{"formula": "underdense amorphous InGaZnO4 of density 4.75 g/cm³", "case": "O atom (bonded to 2 In, 1 Ga and 1 Zn at 1.95 to 2.24 Å), pristine, quenched model 4", "xc": "r²SCAN with semicore states", "remark": "such values missed their lab check; a learned potential made the glass", "quadrupole coupling C_Q of ¹⁷O [MHz]": 4.56}